Simulation summary

crystal, space group, theory, formation energy per atom [eV/atom]
Li2MoO3(OH)2, Cc, r²SCAN+rVV10, -1.9